{"compound": "Ba2H2Se", "space_group": "I4/mmm", "method": "optB88-vdW", "calculated band-gap energy [eV]": 2.0}
{"compound": "Na2CuNbS4", "space_group": "I-42m", "method": "HSEsol", "calculated band-gap energy [eV]": 1.8}
{"compound": "In3AlSb4", "space_group": "Pm", "method": "DFT-r2SCAN", "calculated band-gap energy [eV]": 0.5}
{"compound": "GeHg2P4Sn", "space_group": "I-4", "method": "HISS", "calculated band-gap energy [eV]": 1.1}
{"compound": "SbTaO4", "space_group": "I41/a", "method": "DFT-PBEsol", "calculated band-gap energy [eV]": 2.3, "experiment": "SbTaO4 (phase not stated): band gap = 3.7 eV (powder)"}
{"compound": "Y6P3Te2S", "space_group": "C2/m", "method": "optB88-vdW", "calculated band-gap energy [eV]": 0.0}
{"compound": "AlB2GaP4", "space_group": "Pm", "system": "biaxial ε∥ = -2.4%, (100) plane", "method": "PBE0", "calculated band-gap energy [eV]": 1.5}
{"compound": "Be2P4SiSn", "space_group": "I-4", "system": "biaxial ε∥ = +1%, (001) plane", "method": "GLLB-SC", "calculated band-gap energy [eV]": 1.7}
{"compound": "BaPtAu4", "space_group": "Cmmm", "method": "HSE12s", "calculated band-gap energy [eV]": 0.0}
{"compound": "KSbSe2", "space_group": "C2/c", "method": "DFT-HSE06", "calculated band-gap energy [eV]": 1.9}
{"compound": "Ta2NbRu6Pt3", "space_group": "C2/m", "method": "HSEsol", "calculated band-gap energy [eV]": 0.0}
{"compound": "zircon-type LuVO4", "space_group": "I41/amd", "system": "+2% uniaxial strain along [110], other dimensions held", "method": "DD-RSH-CAM+SOC", "calculated band-gap energy [eV]": 6.1, "experiment": "unstrained LuVO4 (I41/amd): band gap = 3.8 eV (single crystal)"}